DFT results

Formula; Symmetry; Case; Method; Remark; Result
(100)-oriented β-lead(IV) oxide surface; -; 12.5 Å slab; DFT-r2SCAN; -; "average nearest-neighbor distance 2.150 angstrom; slab thickness between the outermost nuclei 12.16 angstrom; shortest interatomic distance d_min 2.126 angstrom"
WMoSi3C5; R3m; P substituting for C (next to 1 Mo and 3 Si), 1 in 20; r²SCAN+SOC; -; substitutional energy 0.5 eV
rhombohedral Pt2Nb3Zr3; R32; -; r²SCAN-L; doubtful; ΔH_mix relative to Nb3Pt (Pm-3n) and Zr3Pt (Pm-3n) -12.41 meV atom⁻¹
monoclinic LiAs (lithium monoarsenide); P21/c; (010)-oriented surface, 10.5 Å slab; DFT-HSE06; -; theoretical energy gap 0.0 eV
(110)-oriented tetragonal ZnNiTi4 surface; P4/mmm; 8.4 Å slab; DFT (LDA); -; "DOS within ~0.2 eV of E_F 1.216 states/eV per atom; spin polarization around the Fermi energy 10.51 %; highest spin moment of any atom 0.781 Bohr magnetons"
(100)-oriented monoclinic Al5Ni4Ru surface; C2/m; 11.8 Å slab; r²SCAN+rVV10; -; vacuum work function 4.4 eV
(10-11)-oriented rhombohedral Sn2Ni3Au2 surface; R-3m; 11.0 Å slab; DFT-PBEsol; -; vacuum work function 4.6 eV
TiAl3; I4/mmm; Nb substituting for Ti (site 2 of 2), 12.5% Nb; revTPSS; -; DOS within ~0.4 eV of E_F 0.359 states/eV per atom
cubic Y6CaSe8; Fm-3m; -; DFT-r2SCAN; -; DOS within ~0.4 eV of E_F 0.262 states/eV per atom
wolframite-type gallium tantalate; P2/c; Pd_Ta center, on 1 of 4 sublattice sites; HLE17; -; "net spin magnetisation per cell 0.994 Bohr magnetons; highest spin moment of any atom 0.310 Bohr magnetons"
orthorhombic Al3In2As3Sb2; Imm2; V_Sb^0 center (next to 4 In), supercell size: 50 atoms; DFT-r2SCAN; -; "average nearest-neighbor outward relaxation at the defect site -0.480 angstrom; maximum host-atom displacement Δr_max 0.609 angstrom"
(001)-oriented monoclinic MgCaF4 surface; C2/c; 7.8 Å slab; r²SCAN+D4; -; conduction band minimum below the vacuum level 0.9 eV
(110)-oriented tetragonal Au4Ca5Ge surface; P4/mmm; 10.0 Å slab; DFT-PBEsol; -; vacuum work function 2.9 eV
cubic Bi3Ag16Ca4Sb; P-43m; -; DFT-r2SCAN; -; average volume per atom 21 Å^3/atom
(101)-oriented tetragonal Cu4Pd5V surface; P4/mmm; 11.8 Å slab; DFT-r2SCAN; -; "average nearest-neighbor distance 2.564 angstrom; slab thickness between the outermost nuclei 10.93 angstrom; shortest interatomic distance d_min 2.521 angstrom"
monoclinic Cd2Mg2Se3Te; Cm; V_Se^0 center (next to 3 Cd and 1 Mg), supercell size: 32 atoms; DFT-HSE06; -; "average nearest-neighbor outward relaxation at the defect site -0.271 angstrom; maximum host-atom displacement Δr_max 0.781 angstrom"